DFT results

| crystal | system | method | remark | result |
|---|---|---|---|---|
| (0001) surface of α-quartz SiO₂ bearing 9.7 geminal silanols per nm² | band of the O-H stretch of hydrogen-bonded OH bonded to Si (the higher in wavenumber of 2 such; 2 modes per cell) at the reacting site before the step O-H* + HfCl4 → O-HfCl3* + HCl, 1.4 nm² surface cell | rev-vdW-DF2 | not checked against measurements | infrared intensity (per cell, field normal to the surface) 0.0 km/mol |
| β-Si3N4(10-10) with 4.5 NH2 and 4.5 NH per nm² | band of the rock of CH3 bonded to N (the 2nd highest in wavenumber of 3 such; 3 modes per cell) at the reacting site after the step N-H* + Hf(NMe2)4 → N-Hf(NMe2)3* + HNMe2, 1.3 nm² cell | GGA-PBEsol | not checked against measurements; the product may have lower forms; rough, from few k-points | infrared intensity (per cell, summed over both in-plane directions) 55 km/mol |